formula & symmetry & system & functional & remark & result & measured \\
\hline
CuGeNbO₅ & P2₁/c & NSP calculation & r²SCAN & - & density 5.05 g/cm³; cohesive energy 5.55 eV/atom & - \\
Zr₃N & Im-3 & - & r²SCAN & the magnetic order is undecided & largest atomic moment 0.05 μB; magnetisation 0.07 T; size of the spin polarisation at Fermi level 5 %; lead of parallel spins over the best other order 1 meV per magnetic atom & - \\
Na₂₁CdZr₁₂O₃₅(NO₂) & Pm & - & HSE06 & - & formation energy -2.55 eV per atom & - \\
Ca₃Mo₂O₇ & Cc & - & r2SCAN+U & - & magnetic moment 0.00 μB per atom & - \\
Ca2AlAsO6 & Cc & no spin & r²SCAN & - & density 4.54 g/cm³; cohesive energy 5.43 eV/atom & - \\
Cs2Ba2OTe2 & I4/mmm & - & r²SCAN & - & shear modulus 11 GPa; Young's modulus 27 GPa & - \\
Cs₂TlErBr₆ & P2₁/c & - & r2SCAN+rVV10 & - & volume 38.9 Å³ per atom & - \\
chalcopyrite magnesium silicon nitride & I-42d & - & r²SCAN & - & formation energy -1.34 eV per atom & - \\
MoSi & P2₁3 & - & r²SCAN & - & density 7.19 g/cm³; energy above competing phases 107 meV/atom; cohesive energy 5.47 eV/atom; states at Fermi level 0.61 per eV per atom & - \\
nickel rhodite (NiRh₂O₄) & Imma & - & r2SCAN+U & - & density 7.09 g/cm³; energy above competing phases 48 meV/atom & - \\
Hf3B & P-3m1 & - & r²SCAN & - & magnetic moment 0.00 μB per atom & - \\
(100)-oriented pyrite-type osmium diselenide surface & - & - & r2SCAN+rVV10 & - & ionization energy 5.00 eV & - \\
CuIn₃O₆ & Ia-3 & - & r²SCAN & - & shear modulus 67 GPa; Young's modulus 177 GPa & - \\
Bi2InTe3 & P-3m1 & - & r2SCAN+rVV10 & - & density 7.19 g/cm³; energy above competing phases 4 meV/atom; cohesive energy 2.84 eV/atom; states at Fermi level 0.01 per eV per atom & - \\
In₂VO₅ & Pna2₁ & - & r2SCAN+U & - & density 6.39 g/cm³; energy above competing phases 0 meV/atom & In2VO5 (Pnma): density 6.52 g/cm³ (single crystal, measured density) \\
CuNbO3 & C2/m & - & r2SCAN+rVV10 & - & bulk modulus 53 GPa & - \\
anti-Ruddlesden-Popper Ca4Sb2O & I4/mmm & - & r²SCAN & - & magnetic moment 0.00 μB per atom & - \\
(0001)-oriented Ta₃CN surface & P3m1 & same orientation, cut at a different position & r²SCAN & - & surface energy 2.36 J/m² & - \\
TcSi₂ & I4/mmm & - & r²SCAN & - & density 6.61 g/cm³; energy above competing phases 168 meV/atom; cohesive energy 5.55 eV/atom; states at Fermi level 0.47 per eV per atom & - \\
(11-20)-oriented BC₃N surface & R3m & - & r²SCAN & - & surface energy 4.35 J/m² & - \\
Cu₂SiO₃ & C2 & - & r²SCAN & - & density 4.29 g/cm³; cohesive energy 5.22 eV/atom & - \\
InCrF6 & R-3 & - & the RPA on formation and cohesion (on r2SCAN's orbitals) & - & cohesive energy by the RPA 4.10 eV per atom & - \\
V(AsO₄)F & C2/c & - & r2SCAN+U+rVV10 & - & largest atomic moment 0.81 μB; magnetisation 0.00 T; lead of parallel spins over the best other order -5 meV per magnetic atom & - \\
Pd₅Te₄ & P2₁/c & - & r2SCAN+rVV10 & - & density 8.89 g/cm³; energy above competing phases 122 meV/atom; cohesive energy 3.84 eV/atom; states at Fermi level 0.57 per eV per atom & - \\